1. wurtzite ZnS (P63mc), (11-20) surface, 5.7 Å film: HSE06@PBE EA 3.05 eV [experiment: ZnS (phase not stated): electron affinity = 3.9 eV (300 K)]
2. NaBiS$_{2}$(100) (Fdd2, #43), 9.9 Å thin film: HSE06@PBE EA 3.76 eV
3. GaNbO$_{4}$(010) (Cmmm, #65), 6.7 Å thin film: HSE06@PBE EA 3.63 eV
4. AlBAs2 (R3m), (11-20) surface, 16.7 Å film: PBEsol+D3(BJ) EA 4.31 eV
5. Ga$_{3}$B$_{2}$As$_{4}$Sb(11$\bar{2}$0) (R3m, #160), 7.7 Å thin film: AM05 EA 3.91 eV
6. Hg$_{2}$P$_{3}$Cl(001) (C2/c, #15), 11.2 Å thin film: PBEsol EA 4.81 eV
7. RbBSe$_{3}$(010) (P2$_{1}$/c, #14), 12.3 Å thin film: HSE06@PBE EA 1.75 eV
8. SnSi$_{5}$(010) (Imm2, #44), 17.8 Å layer with hydrogen surface passivation: r²SCAN+rVV10 EA 3.70 eV